First-principles data

compound; case; method; In-Sb bond distance (bond to the leaving group) [Å]; imaginary frequency magnitude [cm^-1]
third TS in the oxidation of the In-Sb linkage of In(OH)2(H2O)-SbH2 (cluster model of InSb) by Br2 in water; "3 further explicit waters, etchant at 1 mol/L, multistep oxidation; at this point: In-Sb breaks"; B3LYP-D4/C-PCM; 3.666; 51